Calculated properties

Formula  Space group  Theory  Formation energy from the elements [eV/atom]
Rb4Cu3HgF12  Im-3m  r²SCAN+U  -2.32
Ta4MoS10  Cm, monoclinic  r²SCAN+rVV10  -1.17
CuGeF5  Immm, orthorhombic  r2SCAN  -2.16
HfZrAg3  P4/nmm, tetragonal  r2SCAN  -0.07
Ho2In  P63/mmc  r2SCAN  -0.48
sulvanite-type Cu3TaS4  -  r2SCAN  -0.72
TaPd2Pt4  C2/m, monoclinic  r2SCAN  -0.43
Y10Mg3Ni  P63/mmc, hexagonal  r2SCAN  -0.10
HgP2  R3m, rhombohedral  r²SCAN+rVV10  0.04
OsO3F2  P21/c, monoclinic  r²SCAN+rVV10  -1.36
Sc4SbAs3  Cmmm  r2SCAN  -1.45
BaSrZn2  P4/mmm, tetragonal  r2SCAN  -0.15